DFT results

At the r2SCAN level, NaHgBi in F-43m shows a calculated band gap E<sub>g</sub> of 0.0 eV.